First-principles data

Formula  Space group  System  Theory  Result
RbAu5  P6/mmm  -  BEEF-vdW  density of electronic states g(E) within roughly 0.2 eV on either side of the Fermi level 0.240 states/eV per atom
K4SeSO6  P3m1  -2% biaxial strain in the (0001) plane  HSE06  calculated lowest direct band-gap energy E_dir 5.889 eV
AuAg2Sn  P4/mmm  -  PBEsol  lowest optical phonon frequency at Γ (imaginary shown as negative) 69.07 cm^-1; 300 K lattice-scattering resistivity in the basal plane 8.261 μΩ·cm; phonon contribution to the c-axis resistivity at 300 K 9.132 μΩ·cm; electron-phonon coupling strength λ 0.424; electron mean free path at 300 K 11.41 nm
LaBrI2  P21/m  -  r2SCAN  lowest optical phonon frequency at Γ (imaginary shown as negative) 55.36 cm^-1; average high-frequency dielectric constant 4.778; direction-averaged n(0) 2.186